Computed values

Q: What does r2SCAN+rVV10 give for a single Ru adatom on a pseudomorphic two-layer Cu film on Ru(0001) (remark: this method missed its lab check on metal adatoms; the adatom is metastable, as it's lower once it enters or rearranges the surface; the added element's arrangement is assumed)?
A: The Eb of the adatom relative to the free atom (negative = bound) is -3.746 eV.

Task: estimate the r2SCAN+rVV10 result for single Sn atom on freestanding monolayer 1H-MoTe2 with an O_Te substitutional defect in the upper face (landing site when arriving from above).
Answer: q_Bader(Sn) 0.76 e, Hirshfeld spin moment of Sn 0.34 Bohr magnetons, M_tot 2 Bohr magnetons, closest Sn–O distance 2.14 angstrom and closest Sn–Mo distance 3.07 angstrom

Task: estimate the rev-vdW-DF2//r2SCAN+rVV10 result for the reaction Hf* + 4 F* + C2H6(g) → Hf vacancy + HfF3(C2H5)(g) + HF(g) at a top Hf atom (originally bonded to 6 F) on amorphous HfF4 (1.39 nm² cell) (remark: r2SCAN+rVV10 missed its lab check on which materials etch; one site of one small amorphous model).
Answer: overall reaction energy, normalised to the number of atoms removed 4.50 eV

Q: What does r2SCAN+rVV10 give for Al/Ta co-substituted anatase TiO2 with 1 Al and 1 Ta on the Ti sublattice per 16 f.u. (energetically preferred among sampled configurations, mechanically free) (remark: this method missed its lab check; these methods wrongly put other TiO2 phases below rutile)?
A: The relative phase energy E − E(rutile) is 12.4 meV per formula unit.

Q: What does RPBE ΔSCF on r2SCAN+rVV10 geometries give for a surface W atom (bonded to 10 W, and to Cl of the adsorbate; level with the adsorbate-free surface's top heavy atom; one of 4 alike) beside reacted AlCl3 (split into AlCl (on W) and 2 × Cl (on W)) on clean (110) surface of tungsten (coverage 0.88 × 10¹⁴ cm⁻²) (remark: its lab check passed, but had no case like this; other products may be lower)?
A: The W 4f7/2 core-level binding energy relative to EF (calibrated against one experimental peak) is 31.25 eV and the W 4f7/2 chemical shift referenced to the substrate's own W 4f7/2 line is -0.14 eV.

Task: estimate the r2SCAN-D4//ωB97X-D3(BJ) result for the gas-phase ion-pair formation e⁻ + SiMe2(iBu) → SiMe(iBu)⁺ + CH3⁻ + e⁻ (remark: not checked against measurements).
Answer: Eth (thermochemical, 0 K) 10.00 eV

Q: What does r2SCAN+rVV10 give for the reaction O-H* + AlMe2Cl → O-AlMeCl* + CH4 (first ligand exchange) on hydroxylated monoclinic ZrO2(-111) with 4.5 bridging OH/nm² (1.33 nm² supercell)?
A: The Bader partial charge of the reacting oxygen atom at the transition state is -1.44 e, the Bader partial charge of the reacting hydrogen atom at the transition state is 0.51 e, the Bader partial charge of the reacting aluminum atom at the transition state is 2.49 e and the Bader partial charge of the reacting carbon atom at the transition state is -0.60 e.

Q: What does r2SCAN with a full core hole give for an O atom (neighbours Ga at 1.84 Å (which has 4 O), Ga at 1.87 Å (4 O), Ga at 2.01 Å (5 O)) in amorphous Ga2O3 (defect-free, quenched sample 4, 1 eV broadening, energy scale calibrated to ZnO's measured peak) (remark: not checked against measurements; a learned potential made the glass)?
A: The O K-edge absorption cross section at the 1st of 3 peaks is 1.21 Mb, the O K-edge XANES peak height (absolute cross section, 2nd of 3 peaks) is 0.74 Mb and the O K-edge XANES peak cross-section (peak 3 of 3) is 0.51 Mb.